1. Ga4PAs3 [Pc], +1% biaxial strain in the (010) plane: PBEsol longest As–X distance (X = first-shell neighbor) 2.475 Å, ε_zz (z normal to the (010) plane) -0.522 %
2. Cd4Hg2STe5 [P3m1]: PBE (remark: doubtful) shear modulus (VRH average) 11.32 GPa, Young's modulus E in the Hill approximation 30.73 GPa, C11 52.80 GPa, C12 30.56 GPa, C13 23.73 GPa, C33 63.08 GPa